First-principles data

Q: What does HSE06 hybrid DFT give for Ag1 K5 O2 Se1 (space group P4/mmm) (+2% axial strain along [001] at fixed cross-section)?
A: The mean distance to the nearest neighbour is 2.551 Å, the shortest distance from O to its first shell of neighbours is 2.023 Å and the longest distance from O to its first shell of neighbours is 2.023 Å.

Task: estimate the r2SCAN meta-GGA result for Ag1 Au1 Pd2 Pt7 (space group Cm) (+1% biaxial strain in (010), no Poisson relaxation).
Answer: mean distance to the nearest neighbour 2.770 Å, shortest distance from Pt to its first shell of neighbours 2.751 Å and longest distance from Pt to its first shell of neighbours 3.006 Å

Task: estimate the HSE06 hybrid DFT result for As3 S4 Sb1 Te2 (space group Cm) (using the SbGa$_3$S$_4$Te$_2$ cell parameters).
Answer: mean distance to the nearest neighbour 2.362 Å and mean distance from the As site to its 4 nearest neighbours 2.630 Å

Q: What does r2SCAN meta-GGA give for Ag1 Cu1 Sn1 Te3 (space group P2$_1$/m) (+1.6% axial strain along [100] at fixed cross-section)?
A: The mean distance to the nearest neighbour is 2.806 Å, the shortest distance from Sn to its first shell of neighbours is 2.994 Å and the longest distance from Sn to its first shell of neighbours is 3.108 Å.